We ran PBEsol on trigonal NbTaC [P3m1] and found that its lattice constant a is 3.101 Å and its lattice constant c is 14.81 Å. We ran PBE on Au<sub>Ru</sub> in cubic Ru [Fm-3m] (on 1 of 27 sublattice sites) and found that its lattice constant a is 3.822 Å, its mean distance from the doped site to its 12 nearest neighbours is 2.762 Å and its change in volume per atom is 0.967 %. We ran PBE on monoclinic GeSi<sub>2</sub>N<sub>4</sub> [Cc] and found that its lattice constant a is 6.580 Å, its lattice constant b is 9.398 Å and its lattice constant c is 5.724 Å. When Sn<sub>As</sub> (site 2 of 5) in trigonal Al<sub>6</sub>As<sub>5</sub>Sb [P3m1] (on 1 of 20 sublattice sites) is calculated with PBE, the lattice constant a is 4.118 Å, the lattice constant c is 20.31 Å, the mean distance from the doped site to its 4 nearest neighbours is 2.615 Å and the change in volume per atom is 1.047 %.